DFT results

Compound; Symmetry; System; Method; Remark; Shortest Ga–N bond length, q = +1 [Å]; Δr(Ga) from the lattice site, q = +1 [Å]
ordered Sc0.125Al0.875N; Cm; Ga_Sc, an ordered alloy; DFT-r2SCAN; this charge state isn't settled; 1.93; 0.06